DFT results

formula & space group & method & remark & heat of formation [eV per atom] \\
\hline
Mg4AsSe2Cl & I4/mmm & DFT-PBEsol & - & -1.14 \\
trigonal TiCr$_2$SiC$_4$ & No. 156 & DFT-PBEsol & - & 0.17 \\
monoclinic BeCuGaSe$_3$ & No. 8 & SevenNet-0+D3(BJ) (machine-learned potential) & - & -0.55 \\
trigonal VNbCSn & No. 164 & rev-vdW-DF2 & doubtful: it includes the strain energy of another functional's geometry & -0.37 \\